{"compound": "monoclinic Pt6RuNb2", "space_group": "C2/m", "method": "r2SCAN meta-GGA", "E_f [eV per atom]": -0.57}
{"compound": "RhIrAs6", "space_group": "C2/m", "method": "r2SCAN meta-GGA", "E_f [eV per atom]": -0.49}
{"compound": "monoclinic Bi5La6Sb", "space_group": "C2/m", "method": "r2SCAN+rVV10", "E_f [eV per atom]": -1.34}
{"compound": "LaRhPF", "space_group": "P4/nmm", "method": "r2SCAN meta-GGA", "E_f [eV per atom]": -2.36}